First-principles data

r2SCAN+rVV10 predicts that trigonal Eu3(PO4)2 (europium(II) phosphate) in #147 has a formation energy of -3.00 eV/atom.
r2SCAN gives hexagonal Y2ZnSnBi in #194 a volume of 26.5 Å³/atom.
r2SCAN+rVV10 predicts that KLi3CuBr5 in P21 has a formation energy of -1.46 eV/atom.
PBE gives trigonal Hf7Ti2N8Cl2 in #164 (NM calculation) a formation energy of -1.65 eV/atom.
r2SCAN+D4 predicts that triclinic CH3SeCl3 in #2 has a formation energy of -0.35 eV/atom.
PBE predicts that cubic VMn in #221 has a magnetic moment of 0.00 μB/atom.
r2SCAN+U gives tetragonal Sr3CrO5 in #108 a theoretical band gap of 1.93 eV.
r2SCAN predicts that tetragonal MnNb2O6 (manganese niobate) in #136 has a density of 5.31 g/cm³ and a cohesive energy of 6.40 eV/atom. In experiments on MnNb2O6 (manganocolumbite, Pbcn), the density is 5.28 g/cm³.
r2SCAN gives InAlTeO6 in P2 a theoretical least direct gap of 2.78 eV.
r2SCAN gives tetragonal Sr2CoMnO6 in #139 a magnetic moment of 0.78 μB/atom.
r2SCAN gives NaCaC2N in Cm a rise of pressure for each kelvin at fixed volume and 300 K by r2SCAN of 2.98 MPa/K.
r2SCAN gives hexagonal YTh2B6 in #191 a density of 8.69 g/cm³, an energy above competing phases of 45 meV/atom, a cohesive energy of 6.44 eV/atom and a states at Fermi level of 0.22 per eV per atom.
HSE06 predicts that K4PdSn4 in I-4 has a theoretical band gap of 0.79 eV.
PBE gives tetragonal Pt3Sb in #139 a density of 17.03 g/cm³, an energy above competing phases of 36 meV/atom, a cohesive energy of 5.01 eV/atom and a states at Fermi level of 0.16 per eV per atom.
r2SCAN gives half-Heusler ZrIrAs a magnetic moment of 0.00 μB/atom.
PBE predicts that tetragonal BaIrAl4Si2 in #123 has a formation energy of -0.54 eV/atom.